{"compound": "CaYPd6Au4", "space_group": "Immm", "method": "r2SCAN", "remark": "doubtful: the cell and its end members may not have kept one structure", "formation energy referenced to the P6/mmm phases of CaPd3Au2 and YPd3Au2 [meV/atom]": -3.019}